amorphous form of InGaZnO₄, O atom (bonded to 1 In, 2 Ga and 1 Zn; 3.89 Å from the defect) at interstitial H (charge -1; as H on metal; nearest metals Ga at 1.8 Å, In at 2.0 Å, Ga at 2.9 Å, In at 2.9 Å and In at 3.0 Å) by HSE06 on r2SCAN geometries (remark: such values missed their lab check; a learned potential made the glass; usually not the lowest form at this charge) → electric quadrupole coupling constant C_Q of the O-17 nucleus 3.45 MHz